DFT results

Calculations on Ga3Cu3SiSe8 (P-4, no. 81) with WC yield a calculated minimum direct energy gap of 0.744 eV.